DFT results

| Crystal | Space group | System | Method | Remark | Result |
|---|---|---|---|---|---|
| tetragonal TiSrO3 | - | Ru on the Sr site, 1/8 substitution | DFT (PBEsol) | - | lattice constant a 5.445 Å; lattice constant c 7.830 Å; mean distance from the doped site to its 12 nearest neighbours 2.717 Å; change in volume per atom -1.253 % |
| monoclinic AgCsS3(100) surface | C2/c | thickness t = 11.2 Å | DFT (r2SCAN) | - | electron affinity 4.9 eV |
| V3CrMn | C2/c | Cd substituting for Mn, 1 in 6 | WC | - | density of states within about 0.4 eV of the Fermi level 0.774 states/eV per atom |
| Sr3LaAg2Zn2 | Cm | - | PET-MAD-S 1.6 (machine-learned potential) | - | transverse speed of sound in a polycrystal 1.711 km/s; elastic Debye temperature 183.2 K |
| monoclinic InScGe2O7 | C2 | - | DFT (r2SCAN) | - | calculated widest gap near the Fermi level 3.652 eV; calculated gap between filled and empty levels 3.652 eV |
| BaAg2Te2 | Pnma | - | mBEEF | doubtful: it includes the strain energy of another functional's geometry | formation energy -0.9 eV/atom |
| ScTi2N3 | Immm | (010) surface, 4.3 Å film | DFT (LDA) | - | work function 2.8 eV |
| tetragonal Pd5MgSrP2 | P4/mmm | Se on the P site, 1/8 substitution | AM05 | doubtful: it includes the strain energy of another functional's geometry | substitution energy 0.7 eV |
| orthorhombic Au2Sc3Mg | Pmc21 | Pb on the Mg site, 1/4 substitution | HSEsol | - | density of states within about 0.4 eV of the Fermi level 0.437 states/eV per atom |
| orthorhombic Co2Fe4Mn | Fmm2 | Ru on the Fe site (next to 6 Fe and 2 Mn), 25% Ru-doped | GAM | - | density of states within about 0.4 eV of the Fermi level 1.004 states/eV per atom; spin polarisation near the Fermi level -35.36 %; net spin moment of the cell 14.15 μB; largest spin moment on one atom 2.792 μB |
| orthorhombic Mn2TaB4 | Immm | C on the B site (3-fold site), 1/20 substitution | PBEsol+DMFT | - | largest lasting moment of a d shell in the paramagnet 1.487 μB; largest instantaneous moment of a d shell 2.330 μB |
| orthorhombic AlRu2Ce2(010) surface | Cmce | thickness t = 9.9 Å | DFT (r2SCAN) | - | surface energy 1.3 J/m2 |
| tetragonal AlNi2V | P4/mmm | neutral Al antisite on the Ni site, 32 atoms per supercell | DFT (LDA) | - | density of states within about 0.4 eV of the Fermi level 0.879 states/eV per atom |
| Mn5Si3-type Ti5Si3 | - | Cu on the Ti site (15-fold site), 1/20 substitution | DFT (r2SCAN) | - | substitution energy 2.0 eV |
| orthorhombic ordered Ag2Cd0.5Hg0.5Br4 | Amm2 | - | LAK | doubtful: it includes the strain energy of another functional's geometry | energy of mixing from Ag2HgBr4 and Ag2CdBr4 in the I-42m structure 0.020 meV/atom |
| monoclinic AuCuNi2Te8 | C2/m | - | MACE-MPA-0 (machine-learned potential) | - | bulk modulus 22 GPa |
| Ba2CdP2 | Cmc21 | (100) surface, 8.9 Å film | DFT (r2SCAN) | - | surface energy 0.8 J/m2 |
| monoclinic Zr2MnIn2S6(010) surface | C2/m | thickness t = 10.9 Å | r2SCAN+rVV10 | not the ground state | calculated band gap 1.1 eV |
| trigonal Ni2LaMgSi2 | P-3m1 | neutral vacant La site, relative to the pure elements, supercell of 24 atoms | hybrid DFT (HSE06) | doubtful: it includes the strain energy of another functional's geometry | formation energy 4.6 eV |
| hexagonal Sb2Te | P-3m1 | P substituting for Sb (site 2 of 3), 1 in 24 | N12 | doubtful: it includes the strain energy of another functional's geometry | substitution energy 0.9 eV |
| HfNb2B4 | Immm | C substituting for B (9-fold site), 1 in 20 | hybrid DFT (HSE06) | - | density of states within about 0.4 eV of the Fermi level 0.160 states/eV per atom |
| orthorhombic ordered AlAs0.2Sb0.8(100) surface | Imm2 | thickness t = 4.3 Å | DFT (PBEsol) | - | surface energy 0.6 J/m2 |
| orthorhombic Ir2CoCr9 | Immm | - | DFT (PBEsol) | - | formation energy 0.1 eV/atom |
| orthorhombic Pd2B(001) surface | Pnnm | thickness t = 7.8 Å | DFT (LDA) | - | density of states within about 0.2 eV of the Fermi level 0.434 states/eV per atom |